DFT results

r²SCAN predicts that CsKAgAs (Ama2, No. 40) has a mean distance from K to its 15 nearest neighbours of 3.905 Å.